Simulation summary

binary-encounter-Bethe (BEB) theory on Hartree-Fock orbitals with an ωB97M-V threshold predicts that gaseous AsO2Cl (name: chlorodioxoarsenic) (remark: not checked against measurements) has an electron-impact TICS at 15 eV of 0.317 Å², an electron-impact TICS at 20 eV of 1.87 Å², an electron-impact TICS at 30 eV of 4.50 Å², an electron-impact TICS at 50 eV of 7.00 Å², an electron-impact TICS at 70 eV of 7.79 Å² and an electron-impact TICS at 100 eV of 7.88 Å².
binary-encounter-Bethe (BEB) theory on Hartree-Fock orbitals with an ωB97M-V threshold gives gaseous GeF4(OH2) (name: aquatetrafluorogermanium) (remark: not checked against measurements) an electron-impact TICS at 15 eV of 0.0382 Å², an electron-impact TICS at 20 eV of 0.609 Å², an electron-impact TICS at 30 eV of 3.12 Å², an electron-impact TICS at 50 eV of 6.04 Å², an electron-impact TICS at 70 eV of 7.36 Å² and an electron-impact TICS at 100 eV of 8.02 Å².
binary-encounter-Bethe (BEB) theory on Hartree-Fock orbitals with an ωB97M-V threshold gives gaseous ClNO2 (name: nitryl chloride) (remark: not checked against measurements) an electron-impact TICS at 15 eV of 0.324 Å², an electron-impact TICS at 20 eV of 1.50 Å², an electron-impact TICS at 30 eV of 3.53 Å², an electron-impact TICS at 50 eV of 5.66 Å², an electron-impact TICS at 70 eV of 6.41 Å² and an electron-impact TICS at 100 eV of 6.59 Å².
binary-encounter-Bethe (BEB) theory on Hartree-Fock orbitals with an ωB97M-V threshold gives gaseous NF3 (name: nitrogen trifluoride) (remark: not checked against measurements) an electron-impact TICS at 15 eV of 0.0528 Å², an electron-impact TICS at 20 eV of 0.292 Å², an electron-impact TICS at 30 eV of 1.46 Å², an electron-impact TICS at 50 eV of 3.09 Å², an electron-impact TICS at 70 eV of 3.89 Å² and an electron-impact TICS at 100 eV of 4.35 Å².
binary-encounter-Bethe (BEB) theory on Hartree-Fock orbitals with an ωB97M-V threshold gives gaseous WF5(OEt) (name: ethoxopentafluorotungsten) (remark: not checked against measurements; Hartree-Fock's electronic state may differ from DFT's) an electron-impact TICS at 15 eV of 0.230 Å², an electron-impact TICS at 20 eV of 1.55 Å², an electron-impact TICS at 30 eV of 5.83 Å², an electron-impact TICS at 50 eV of 10.6 Å², an electron-impact TICS at 70 eV of 12.6 Å² and an electron-impact TICS at 100 eV of 13.5 Å².
binary-encounter-Bethe (BEB) theory on Hartree-Fock orbitals with an ωB97M-V threshold predicts that gaseous FCN (name: cyanogen fluoride) (remark: not checked against measurements) has an electron-impact TICS at 15 eV of 0.169 Å², an electron-impact TICS at 20 eV of 0.798 Å², an electron-impact TICS at 30 eV of 1.95 Å², an electron-impact TICS at 50 eV of 3.22 Å², an electron-impact TICS at 70 eV of 3.71 Å² and an electron-impact TICS at 100 eV of 3.87 Å².
binary-encounter-Bethe (BEB) theory on Hartree-Fock orbitals with an ωB97M-V threshold predicts that gaseous C2F6 (name: hexafluoroethane) (remark: not checked against measurements; its ionization threshold is unsure) has an electron-impact TICS at 15 eV of 0.0285 Å², an electron-impact TICS at 20 eV of 0.283 Å², an electron-impact TICS at 30 eV of 2.37 Å², an electron-impact TICS at 50 eV of 5.43 Å², an electron-impact TICS at 70 eV of 6.96 Å² and an electron-impact TICS at 100 eV of 7.87 Å².
binary-encounter-Bethe (BEB) theory on Hartree-Fock orbitals with an ωB97M-V threshold predicts that gaseous PtF6 (name: platinum hexafluoride) (remark: not checked against measurements; its ionization threshold is unsure; Hartree-Fock's electronic state may differ from DFT's) has an electron-impact TICS at 15 eV of 0.0132 Å², an electron-impact TICS at 20 eV of 0.288 Å², an electron-impact TICS at 30 eV of 2.73 Å², an electron-impact TICS at 50 eV of 6.10 Å², an electron-impact TICS at 70 eV of 7.74 Å² and an electron-impact TICS at 100 eV of 8.70 Å².